Calculated properties

- (110)-oriented tetragonal MnFeAs surface (P4/nmm, no. 129), outermost layer a half-occupied layer of Fe, subsurface MnAs: DFT-r2SCAN E_surf 1.12 J/m^2
- GdCu₂O₄ (C2/c, no. 15): DFT-r2SCAN total magnetic moment per atom 0.00 μ_B/atom
- Hf₃GeO₈ (P4̄3m, no. 215), Nb on the Hf site (Nb_Hf): r2SCAN with HSE06 band edges ε(+/0) − Ev 3.27 eV, Ec − ε(+/0) 2.84 eV, ε(0/−) − Ev 4.91 eV, Ec − ε(0/−) 1.19 eV
- (010)-oriented Ti₃C₂N surface (Immm, no. 71), outermost layer Ti₃C₂N, subsurface Ti₃C₂N: DFT-r2SCAN outward relaxation of surface Ti atoms relative to the slab center -0.11 Å, outward relaxation of surface C atoms relative to the slab center 0.02 Å, outward relaxation of surface N atoms relative to the slab center -0.02 Å
- (201̄)-oriented Cu₃AsSe₃S surface (Cm, no. 8), outermost layer AsSe₂, subsurface Cu: DFT-r2SCAN work function Φ 5.51 eV
- RhSeI (P2₁/m, no. 11): r2SCAN+rVV10 closest Rh–Se contact distance 2.43 Å, closest Rh–I contact distance 2.74 Å
- (0001)-oriented Ba₄Ir₂O₉ surface (P3̄m1, no. 164), outermost layer a half-occupied layer of Ba, subsurface BaO₃: DFT-r2SCAN work function Φ 1.38 eV
- RhSbSe₄ (C2/m, no. 12): r2SCAN+rVV10 E_exf 20.4 meV/Å^2, per-atom exfoliation energy 82 meV per atom, ionisation energy of the monolayer 5.85 eV
- Zn4TeSe3 (P-43m), (110) surface, ending in Zn2TeSe over Zn2Se2, from the bulk band edges: DFT-HSE06 ionisation energy 6.09 eV
- ZnO, H migration by the interstitial mechanism, wurtzite, charge +1: RPA+ on HSE06's orbitals (remark: this method missed its lab check) Em (3D) 0.75 eV
- Ti₃W(PO₄)₆ (R3, no. 146), C on the O site (C_O), Wyckoff site 9b, x = 0.18, y = 0.72, z = 0.83: r2SCAN with HSE06 band edges (remark: further charges may be stable) no. of unpaired electrons for defect charge +4 0.00, no. of unpaired electrons for defect charge +3 1, no. of unpaired electrons for defect charge +2 0.00, no. of unpaired electrons for defect charge +1 1, no. of unpaired electrons for defect charge 0 2, no. of unpaired electrons for defect charge -1 1
- MgCuP (Pnma, no. 62), Li on the Mg site (Li_Mg): r2SCAN with HSE06 band edges ε(0/−) − Ev 0.01 eV, Ec − ε(0/−) 0.48 eV